Task: estimate the r²SCAN result for Sr2Pd3O8 (space group C2/m).
Answer: electronic contribution to the dielectric constant 6.11, ionic contribution to the dielectric constant 4.49, refractive index (RI) 2.47, double refraction 0.624, R (below E_g) 0.180 and α_e 27.0 Å³ per formula unit

Q: What does r²SCAN give for Rb2AgGaF6 (space group Fm-3m)?
A: The averaged Rb self-IFC is 32 N/m, the averaged Ag self-IFC is 71 N/m, the averaged Ga self-IFC is 369 N/m and the averaged F self-IFC is 98 N/m.

Task: estimate the r²SCAN result for Ca₂GaRhO₅ (space group Cmc2₁).
Answer: maximum longitudinal piezoelectric modulus e 1.71 C/m², maximum longitudinal piezoelectric coefficient d_33* 20.0 pC/N, largest shear piezoelectric strain coefficient 19.3 pC/N, absolute value of the hydrostatic piezoelectric charge coefficient 13.9 pC/N, maximum longitudinal piezoelectric voltage coefficient 134 mV m/N and max. thickness-mode k² 18.1 %

Task: estimate the r²SCAN result for lanthanum hafnate pyrochlore (remark: without LO-TO splitting).
Answer: highest phonon wavenumber at q = 0 (without LO–TO splitting) 756 1/cm
Experiment gives La2Hf2O7 (Fd-3m) a highest zone-centre phonon of 755 cm⁻¹ (pyrochlore, powder, highest Raman-active mode, F2g, Raman spectroscopy).

Q: What does r²SCAN+rVV10 give for Cs₃BiO₃ (space group P2₁3)?
A: The vibrational free energy F_vib at T = 50 K is 31 meV atom⁻¹, the vibrational free energy F_vib at T = 100 K is 24 meV atom⁻¹, the vibrational free energy F_vib at T = 200 K is -3 meV atom⁻¹, the vibrational free energy F_vib at T = 298 K is -40 meV atom⁻¹, the vibrational free energy F_vib at T = 600 K is -195 meV atom⁻¹ and the vibrational free energy F_vib at T = 1000 K is -459 meV atom⁻¹.

Q: What does r²SCAN give for 8H-silicon carbide (space group P6₃mc)?
A: The averaged Si self-IFC is 421 N/m and the averaged C self-IFC is 406 N/m.

Q: What does HSE06 + spin-orbit coupling give for mobile holes (h⁺) in Sr₂Sb₂O₂Se₃ (space group C2/m)?
A: The Seebeck coefficient S at T = 900 K and doping concentration 1e+18 cm⁻³ is 585 μV/K, the Seebeck coefficient S at T = 900 K and doping concentration 1e+19 cm⁻³ is 396 μV/K, the Seebeck coefficient S at T = 900 K and doping concentration 1e+20 cm⁻³ is 216 μV/K and the Seebeck coefficient S at T = 900 K and doping concentration 1e+21 cm⁻³ is 81 μV/K.

Q: What does r²SCAN+rVV10 give for Hf₃Te₂ (space group I4/mmm) (evaluated at temperature T = 600 K)?
A: The median speed of the phonons responsible for heat conduction along the hardest heat-flow direction is 1.1 km s⁻¹ and the κ-weighted median phonon lifetime for transport along the least conductive direction is 110 ps.

Q: What does r²SCAN give for Sr₃Ag₂ (space group R-3)?
A: The transition temperature T_c calculated with μ* set to 0.10 is 0.00 K and the transition temperature T_c calculated with μ* set to 0.16 is 0.00 K.

Q: What does r²SCAN+rVV10 give for ZrMo2O8 (space group C2/m) (at 300 K)?
A: The cubic anharmonic force as a percentage of the harmonic force at classical thermal displacements is 14, the % of heat-carrying phonon scattering from 4ph processes is 23 and the percent of lattice heat conduction due to interband phonon tunneling is 20.

Q: What does HSE06 + spin-orbit coupling give for mobile holes (h⁺) in LaCuSe₂ (space group P2₁/c)?
A: The maximum power factor divided by relaxation time at 300 K with a Seebeck coefficient magnitude of at least 100 μV/K is 3.0 ×10¹⁰ W/(m K² s) and the maximum power factor divided by relaxation time at 600 K with a Seebeck coefficient magnitude of at least 100 μV/K is 12 ×10¹⁰ W/(m K² s).

Q: What does r²SCAN + spin-orbit coupling give for holes in CH3CsN2O (space group P212121) (remark: The holes are so heavy that they may hop rather than move in bands, which the calculation assumes)?
A: The Seebeck coefficient S at T = 300 K and doping concentration 1e+18 cm⁻³ is 700 μV/K, the Seebeck coefficient S at T = 300 K and doping concentration 1e+19 cm⁻³ is 502 μV/K, the Seebeck coefficient S at T = 300 K and doping concentration 1e+20 cm⁻³ is 307 μV/K and the Seebeck coefficient S at T = 300 K and doping concentration 1e+21 cm⁻³ is 135 μV/K.